First-principles data

## As1 Pt1 Sr1(11-20) in P63/mmc, No. 194, 6.5 Å slab
DFT (PBE) results
surface formation energy: 0.92 J/m2

## Co1 Ni1 Si2(001) in P21, No. 4, 4.4 Å slab
PET-OMat-S (machine-learned potential) results
surface formation energy: 1.27 J/m2

## C1 Cr1 S1(100) in Pmn21, No. 31, 5.8 Å slab
DFT (PBE) results
remark: doubtful: it includes the strain energy of another functional's geometry
surface formation energy: 0.48 J/m2

## In1 Li1 O2(110) in I41/amd, No. 141, 6.1 Å slab
rVV10 results
remark: doubtful: it includes the strain energy of another functional's geometry
surface formation energy: 1.56 J/m2